Computed values

Mn2ZnSi3 [Amm2] by DFT (r2SCAN) → net spin moment 0.00 μB/atom
hexagonal Ti₃Mo₂C₃N₂ [P6₃/mmc] by DFT (r2SCAN) → net spin moment 0.00 μB/atom
monoclinic FeIn₄SbO₁₀ [Pm] by r2SCAN+U → net spin moment 0.00 μB/atom
orthorhombic KAg₂NbSe₄ [Ama2] by HSEsol → net spin moment 0.00 μB/atom
orthorhombic FeTa₃N₆ [Amm2] by DFT (r2SCAN) → net spin moment 0.00 μB/atom
trigonal Cs₂₀P₆SI₁₄ [P3̄] by DFT (r2SCAN) → net spin moment 0.00 μB/atom
orthoferrite YFO by hybrid DFT (HSE06) → net spin moment 0.00 μB/atom
triclinic Hf₆O₁₂(O₂) [P1̄] by r2SCAN+rVV10 → net spin moment 0.00 μB/atom
monoclinic CaVC [C2/m] by DFT (r2SCAN) → net spin moment 0.00 μB/atom
orthorhombic CaMn₃O₄ [P2₁2₁2] by DFT (r2SCAN) → net spin moment 0.00 μB/atom
NiCr2GeO6 [Pnma] by r2SCAN+U → net spin moment 0.00 μB/atom
orthorhombic Ba₃Ni₂O₅ [Cmcm] by r2SCAN+U → net spin moment 0.00 μB/atom
monoclinic ClF (chlorine monofluoride) [P2₁/c] by rev-vdW-DF2 → net spin moment 0.00 μB/atom
LiNiN [Pmc21] by DFT (r2SCAN) → net spin moment 0.00 μB/atom
Ag3CuTeS [P4332] by HSE06+D3 → net spin moment 0.00 μB/atom
rhombohedral Th₂BeSi [R3m] by DFT (r2SCAN) (remark: the magnetic order is undecided) → net spin moment 0.03 μB/atom